Computed values

Task: estimate the r2SCAN meta-GGA result for monoclinic K$_2$SSe$_3$SnTh (Pm).
Answer: harmonic average of the effective mass of holes over crystal directions 0.592 m0, maximum phonon frequency at Γ (simulation cell) 232.6 cm-1 and energy of mixing ΔE$_{mix}$ (reference states: K$_2$ThSnSe$_4$ and K$_2$ThSnS$_4$, both in space group P2/m) -3.633 meV per atom

Task: estimate the DFT (PBEsol) result for tetragonal BaS$_4$W (I4$_1$/amd).
Answer: harmonic average of the effective mass of holes over crystal directions 2.202 m0, second-order elastic constant C$_{11}$ 47.93 GPa, second-order elastic constant C$_{12}$ 7.82 GPa, second-order elastic constant C$_{13}$ 14.75 GPa and second-order elastic constant C$_{33}$ 83.29 GPa

Task: estimate the HISS+SOC result for monoclinic ordered CaHf$_{0.5}$Zr$_{0.5}$O$_3$ (C2/m).
Answer: harmonic average of the effective mass of holes over crystal directions 0.914 m0, G$_H$ 74.79 GPa, polycrystalline Young's modulus (Hill) 193.2 GPa, maximum phonon frequency at Γ (simulation cell) 757.7 cm-1, energy of mixing ΔE$_{mix}$ (reference states: CaZrO$_3$ and CaHfO$_3$, both in space group Cmcm) 0.180 meV per atom and Hill-averaged Poisson ratio 0.291

Task: estimate the MS-B86bl result for tetragonal ordered Cs$_2$S$_{0.5}$Se$_{0.5}$ (P4/mmm) (remark: doubtful).
Answer: harmonic average of the effective mass of holes over crystal directions 2.748 m0

Task: estimate the SG4 result for tetragonal CaOS$_3$Sr$_3$ (P4/mmm).
Answer: harmonic average of the effective mass of holes over crystal directions 0.930 m0, G$_H$ 38.77 GPa, polycrystalline Young's modulus (Hill) 95.24 GPa, maximum phonon frequency at Γ (simulation cell) 269.1 cm-1, Hill-averaged Poisson ratio 0.228 and longitudinal sound velocity v$_l$ (polycrystalline) 5.517 km s⁻¹

Q: What does LAK give for RbSnP (P3m1)?
A: The harmonic average of the effective mass of holes over crystal directions is 0.445 m0.

Task: estimate the PBEsol+D3(BJ) result for Rb3NaAuICl2 (Pm).
Answer: harmonic average of the effective mass of holes over crystal directions 1.690 m0

Q: What does SCAN+rVV10 give for tetragonal ordered CsRb$_{0.5}$K$_{0.5}$S (P$\bar{4}$m2)?
A: The harmonic average of the effective mass of holes over crystal directions is 2.267 m0 and the energy of mixing ΔE$_{mix}$ (reference states: Rb$_3$KS$_2$ and Cs$_3$KS$_2$, both in space group P$\bar{4}$m2) is 11.75 meV per atom.

Task: estimate the r2SCAN meta-GGA result for triclinic ordered CuAlTeSe$_{0.5}$S$_{0.5}$ (P1).
Answer: harmonic average of the effective mass of holes over crystal directions 0.395 m0, maximum phonon frequency at Γ (simulation cell) 394.8 cm-1 and energy of mixing ΔE$_{mix}$ (reference states: Cu$_2$Al$_2$SeS$_3$ and Cu$_2$Al$_2$Te$_3$Se, both in space group C2) 20.34 meV per atom

Q: What does r2SCAN meta-GGA give for monoclinic ordered Na$_3$GaAs$_{1.5}$P$_{0.5}$ (Cm)?
A: The harmonic average of the effective mass of holes over crystal directions is 0.861 m0.

Task: estimate the r²SCAN+D4 result for Cd3Hg3SeTe5 (Pmm2) (remark: doubtful: the gap is so narrow that the bands may be inverted).
Answer: harmonic average of the effective mass of holes over crystal directions 0.071 m0

Task: estimate the HSE06 hybrid DFT result for Ca2SnS3 (Immm) (remark: doubtful: the cell's symmetry or starting geometry may have kept it from a lower structure).
Answer: harmonic average of the effective mass of holes over crystal directions 0.291 m0

Q: What does N12 give for monoclinic MgSSe$_5$Zn$_5$ (Cm) (remark: doubtful)?
A: The harmonic average of the effective mass of holes over crystal directions is 0.463 m0.

Q: What does DFT (PBEsol) give for triclinic ordered Al$_{1.5}$Ga$_{0.5}$Te$_3$ (P1)?
A: The harmonic average of the effective mass of holes over crystal directions is 0.619 m0, the G$_H$ is 16.80 GPa, the polycrystalline Young's modulus (Hill) is 41.62 GPa, the maximum phonon frequency at Γ (simulation cell) is 342.8 cm-1, the energy of mixing ΔE$_{mix}$ (reference states: Al$_2$Te$_3$ and Ga$_2$Te$_3$, both in space group Imm2) is 1.263 meV per atom and the Hill-averaged Poisson ratio is 0.239.

Q: What does PBEsol+D3(BJ) give for tetragonal Au$_2$GeMgS$_4$ (I$\bar{4}$) (remark: doubtful: the gap is so narrow that the bands may be inverted)?
A: The harmonic average of the effective mass of holes over crystal directions is 0.172 m0.

Task: estimate the PBEsol+D3(BJ) result for orthorhombic CdHg$_2$S$_6$Zn$_3$ (Pmm2).
Answer: harmonic average of the effective mass of holes over crystal directions 0.220 m0

Q: What does MS0 give for tetragonal Cs$_2$AlF$_5$ (cesium pentafluoroaluminate) (P4/mmm)?
A: The harmonic average of the effective mass of holes over crystal directions is 4.660 m0.

Q: What does DFT (PBEsol) give for Ba2Ag5BiSe6 (C2/m)?
A: The harmonic average of the effective mass of holes over crystal directions is 0.761 m0, the G$_H$ is 19.12 GPa, the polycrystalline Young's modulus (Hill) is 51.09 GPa, the maximum phonon frequency at Γ (simulation cell) is 231.8 cm-1, the Hill-averaged Poisson ratio is 0.336 and the longitudinal sound velocity v$_l$ (polycrystalline) is 3.298 km s⁻¹.

Q: What does DFT (PBEsol) give for monoclinic ordered NaIn$_2$I$_{1.5}$Cl$_{1.5}$ (C2)?
A: The harmonic average of the effective mass of holes over crystal directions is 0.483 m0, the G$_H$ is 4.95 GPa, the polycrystalline Young's modulus (Hill) is 13.61 GPa, the maximum phonon frequency at Γ (simulation cell) is 211.1 cm-1, the Hill-averaged Poisson ratio is 0.376 and the longitudinal sound velocity v$_l$ (polycrystalline) is 2.361 km s⁻¹.

Q: What does MS-B86bl give for orthorhombic N$_2$OScTa (Pmc2$_1$)?
A: The harmonic average of the effective mass of holes over crystal directions is 0.662 m0.

Q: What does DFT-LDA give for half-Heusler CoSnTa?
A: The harmonic average of the effective mass of holes over crystal directions is 1.191 m0, the G$_H$ is 97.70 GPa, the polycrystalline Young's modulus (Hill) is 250.9 GPa, the second-order elastic constant C$_{11}$ is 352.2 GPa and the second-order elastic constant C$_{12}$ is 114.3 GPa.

Q: What does r²SCAN+rVV10 give for rhombohedral Cd$_3$Te$_7$Zn$_4$ (R3m)?
A: The harmonic average of the effective mass of holes over crystal directions is 0.276 m0.

Q: What does r2SCAN meta-GGA give for HgBe4Se4Te (Imm2)?
A: The harmonic average of the effective mass of holes over crystal directions is 0.397 m0.

Task: estimate the DFT (PBEsol) result for tetragonal Be$_4$CdTe$_5$ (I$\bar{4}$m2).
Answer: harmonic average of the effective mass of holes over crystal directions 0.312 m0, G$_H$ 31.32 GPa, polycrystalline Young's modulus (Hill) 79.17 GPa, second-order elastic constant C$_{11}$ 102.7 GPa and second-order elastic constant C$_{12}$ 21.52 GPa

Q: What does DFT (PBEsol) give for tetragonal B$_2$C$_2$Sr (I4/mcm) (remark: doubtful: the gap is so narrow that the bands may be inverted)?
A: The harmonic average of the effective mass of holes over crystal directions is 0.513 m0.

Q: What does r2SCAN meta-GGA give for tetragonal Fr$_2$H$_4$Mg (I4/mmm)?
A: The harmonic average of the effective mass of holes over crystal directions is 0.991 m0.

Q: What does r2SCAN meta-GGA give for GaBrI2 (C2/m) (remark: doubtful)?
A: The harmonic average of the effective mass of holes over crystal directions is 1.772 m0.

Q: What does r2SCAN meta-GGA give for triclinic ordered ZnS$_{0.6}$Te$_{0.2}$Se$_{0.2}$ (P1)?
A: The harmonic average of the effective mass of holes over crystal directions is 0.397 m0, the maximum phonon frequency at Γ (simulation cell) is 315.7 cm-1 and the energy of mixing ΔE$_{mix}$ (reference states: Zn$_5$S$_3$Se$_2$ and Zn$_5$S$_3$Te$_2$, both in space group C2) is 4.041 meV per atom.

Task: estimate the r²SCAN+D3(BJ)-ATM result for LiIrS2 (P-3m1).
Answer: harmonic average of the effective mass of holes over crystal directions 0.749 m0

Task: estimate the r2SCAN meta-GGA result for rhombohedral ordered Zn$_{0.5}$Cd$_{0.5}$CN$_2$ (R$\bar{3}$m) (1:1 superlattice) (remark: doubtful).
Answer: harmonic average of the effective mass of holes over crystal directions 0.708 m0

Task: estimate the AM05 result for hexagonal AlRbSi (P$\bar{6}$m2).
Answer: harmonic average of the effective mass of holes over crystal directions 0.257 m0

Q: What does r²SCAN+rVV10 give for Mg3Zn3Se4Te2 (P3m1)?
A: The harmonic average of the effective mass of holes over crystal directions is 0.335 m0.